Formula & System & Method & Remark & Thermochemical threshold energy at 0 K [eV] \\
\hline
gas-phase dissociative electron attachment e⁻ + CH2FCH=CH2 → CH2FCCH2⁻ (as loosely held pieces) + H & parent molecule: 3-fluoropropene & PBE0-D3(BJ)//ωB97X-D3(BJ) & not checked against measurements & 2.45 \\
dipolar dissociation (DD) channel e⁻ + IrF3Cl → F⁻ + [IrF2Cl]⁺ + e⁻ (gas phase) & - & CCSD(T)//ωB97X-D3(BJ) & not checked against measurements; a ground state's spin is unsure & 10.52 \\